DFT results

| formula | symmetry | case | theory | result |
|---|---|---|---|---|
| rhombohedral Hg5Mg2STe6 | R3m, rhombohedral | - | r2SCAN meta-GGA | lowest zone-center optical phonon frequency (negative if imaginary) 13.10 cm⁻¹ |
| monoclinic AlCuCsF6 | C2, monoclinic | with the lattice vectors of CsAgAlF6 | DFT (PBEsol) | lowest zone-center optical phonon frequency (negative if imaginary) 49.31 cm⁻¹ |
| cubic GaTlFr2Cl6 | Fm-3m, cubic | with the lattice vectors of Fr2TlInCl6 | r2SCAN meta-GGA | lowest zone-center optical phonon frequency (negative if imaginary) 27.37 cm⁻¹; mean high-frequency relative permittivity 3.086; n_avg (long-wavelength limit, mean over directions) 1.757; double refraction (ne − no) 0.000 |
| pyrite-type SiO2 | Pa-3 | at 6 GPa | HSE06 hybrid DFT | lowest zone-center optical phonon frequency (negative if imaginary) 348.2 cm⁻¹ |